First-principles data

rock-salt ScS (Fm-3m), -2.25% uniaxial strain along [001]
functional: HSE06
remark: without LO-TO splitting
highest-frequency Γ mode without LO–TO splitting: 377 cm^-1

WMg₃N₃ (No. 63)
functional: r2SCAN
remark: without LO-TO splitting
highest-frequency Γ mode without LO–TO splitting: 813 cm^-1

BaGa2B2O7 (R32)
functional: PBEsol
remark: without LO-TO splitting
highest-frequency Γ mode without LO–TO splitting: 1242 cm^-1

ZnCsSb (No. 160)
functional: PET-OMat-S (machine-learned potential)
remark: without LO-TO splitting
highest-frequency Γ mode without LO–TO splitting: 175 cm^-1

SnZrSe₃Te (No. 156)
functional: r2SCAN+rVV10
remark: without LO-TO splitting
highest-frequency Γ mode without LO–TO splitting: 246 cm^-1

CoFeEuP₂ (No. 119)
functional: PBEsol
remark: without LO-TO splitting
highest-frequency Γ mode without LO–TO splitting: 418 cm^-1

AlZnY₂ (No. 38)
functional: PBEsol
remark: without LO-TO splitting
highest-frequency Γ mode without LO–TO splitting: 282 cm^-1

ordered Hg₀.₅Cd₀.₅Se (No. 160)
functional: MACE-MPA-0 (machine-learned potential)
remark: without LO-TO splitting
highest-frequency Γ mode without LO–TO splitting: 173 cm^-1

In4AlAs3Sb2 (R3m), +1.5% biaxial strain in the (0001) plane, other dimensions held
functional: PBEsol
remark: without LO-TO splitting
highest-frequency Γ mode without LO–TO splitting: 298 cm^-1

NiRh₃Ca₂ (No. 166), -2% uniaxial strain parallel to [11̄00]
functional: PET-OMat-S (machine-learned potential)
remark: without LO-TO splitting
highest-frequency Γ mode without LO–TO splitting: 259 cm^-1

Zn₂HgCdS₄ (No. 111), +3.6% shear deformation between [110] and [001]
functional: Stillinger-Weber (force field)
remark: without LO-TO splitting
highest-frequency Γ mode without LO–TO splitting: 450 cm^-1

IrTiP (No. 216)
functional: PET-OMAD-S (machine-learned potential)
remark: without LO-TO splitting
highest-frequency Γ mode without LO–TO splitting: 289 cm^-1

Cd4SSeTe2 (R3m), +0.5% biaxial strain in the (0001) plane
functional: r2SCAN
remark: without LO-TO splitting
highest-frequency Γ mode without LO–TO splitting: 266 cm^-1

CdAuI₃ (No. 12)
functional: rVV10
remark: without LO-TO splitting
highest-frequency Γ mode without LO–TO splitting: 134 cm^-1

AlGaIn₃P₅ (No. 8)
functional: PBEsol
remark: without LO-TO splitting
highest-frequency Γ mode without LO–TO splitting: 420 cm^-1

KSnBrI2 (P21/m)
functional: rVV10
remark: without LO-TO splitting
highest-frequency Γ mode without LO–TO splitting: 184 cm^-1